Simulation summary

TaZrY2As2 (space group #71) by PET-OMat-S (machine-learned potential) => highest zone-centre vibration of the computed cell 230.3 cm⁻¹, energy of mixing from YZrAs and YTaAs in the I4/mmm structure 18.85 meV/atom
AuCuRb2O4 (space group #38) by HSE => highest zone-centre vibration of the computed cell 663.1 cm⁻¹, energy of mixing from RbCuO2 and RbAuO2 in the Cmcm structure 11.51 meV/atom
Ga2TeSe2 (space group #8) by PET-OMAD-S+D3(BJ) (machine-learned potential) => highest zone-centre vibration of the computed cell 287.9 cm⁻¹
HfCl2I2 (space group #13) by HSE06+D3 => highest zone-centre vibration of the computed cell 295.1 cm⁻¹
Ir3MnV2 (space group #123) by PET-OMat-S (machine-learned potential) => highest zone-centre vibration of the computed cell 242.4 cm⁻¹
Bi2Se2BrCl (space group Pm) by SevenNet-l3i5+D3(BJ) (machine-learned potential) => highest zone-centre vibration of the computed cell 177.3 cm⁻¹
Cs2Mg2CuAgSe4 (space group C2/m) by WC => highest zone-centre vibration of the computed cell 352.2 cm⁻¹
BaSr2SnO (space group P4/mmm) by r²SCAN => highest zone-centre vibration of the computed cell 253.2 cm⁻¹, energy of mixing from Ba3SnO and Sr3SnO in the Pm-3m structure 27.91 meV/atom
I2Cl (space group C2) by PET-OMat-S+D3(BJ) (machine-learned potential) => highest zone-centre vibration of the computed cell 256.5 cm⁻¹
AlIn3As2P2 (space group #25) by r²SCAN => highest zone-centre vibration of the computed cell 394.8 cm⁻¹, energy of mixing from In3AlP4 and In3AlAs4 in the Pmm2 structure 4.504 meV/atom
CdAuAgSiS4 (space group #82) by GGA-PBEsol => highest zone-centre vibration of the computed cell 485.7 cm⁻¹
AlCuSO (space group #10) by GGA-PBEsol => highest zone-centre vibration of the computed cell 676.0 cm⁻¹
CsRb3Mg4Bi4 (space group I4mm) by HSE => highest zone-centre vibration of the computed cell 244.0 cm⁻¹, energy of mixing from CsMgBi and RbMgBi in the P4/nmm structure 2.037 meV/atom
IrPt5 (space group P4/mmm) by MACE-MPA-0 (machine-learned potential) => highest zone-centre vibration of the computed cell 177.3 cm⁻¹
AlCuCl4 (space group #5) by r²SCAN => highest zone-centre vibration of the computed cell 499.0 cm⁻¹
Zn2CdMgTe2Se2 (space group #5) by GGA-PBEsol => highest zone-centre vibration of the computed cell 290.8 cm⁻¹, energy of mixing from MgCdZn2Te4 and MgCdZn2Se4 in the I-42m structure 9.399 meV/atom
AgNa2Au (space group #119) by PET-MAD-S 1.6 (machine-learned potential) => highest zone-centre vibration of the computed cell 213.8 cm⁻¹
Si4SnGe3 (space group #1) by r²SCAN => highest zone-centre vibration of the computed cell 488.1 cm⁻¹, energy of mixing from SiGe and SiSn in the C2/c structure 17.16 meV/atom
stannite SnZnAg2S4 by r²SCAN => highest zone-centre vibration of the computed cell 342.4 cm⁻¹
rock salt AlP (space group #225) by HSE => highest zone-centre vibration of the computed cell 302.7 cm⁻¹
CaPdH4 (space group Immm) by GGA-PBEsol => highest zone-centre vibration of the computed cell 1934 cm⁻¹
Mg2CdS3 (space group #156) by r²SCAN => highest zone-centre vibration of the computed cell 377.7 cm⁻¹
PbSnSrRb2Se4 (space group #8) by r²SCAN => highest zone-centre vibration of the computed cell 204.9 cm⁻¹, energy of mixing from Rb2SrSn2Se4 and Rb2SrPb2Se4 in the C2/m structure -1.019 meV/atom
Hf2ZrSiO8 (space group I-4) by GGA-PBEsol => highest zone-centre vibration of the computed cell 830.8 cm⁻¹, energy of mixing from Zr3SiO8 and Hf3SiO8 in the I-42m structure -0.433 meV/atom
ZnSe (space group #136) by r²SCAN => highest zone-centre vibration of the computed cell 228.6 cm⁻¹
Au4Pd6LaSr (space group #71) by r²SCAN => highest zone-centre vibration of the computed cell 227.9 cm⁻¹, energy of mixing from SrPd3Au2 and LaPd3Au2 in the P6/mmm structure -6.828 meV/atom
zinc blende PbTe by GGA-PBEsol => highest zone-centre vibration of the computed cell 105.2 cm⁻¹
Ag3NaBr3I (space group #123) by HSE => highest zone-centre vibration of the computed cell 177.6 cm⁻¹
CaLiBr3 (space group #161) by r²SCAN => highest zone-centre vibration of the computed cell 257.3 cm⁻¹
Sc5LaO9 (space group #8) by r²SCAN => highest zone-centre vibration of the computed cell 674.8 cm⁻¹
rock salt MgSe by r2SCAN+D3(BJ) => highest zone-centre vibration of the computed cell 335.1 cm⁻¹
B6Si (space group #166) by PET-OMat-S (machine-learned potential) => highest zone-centre vibration of the computed cell 975.9 cm⁻¹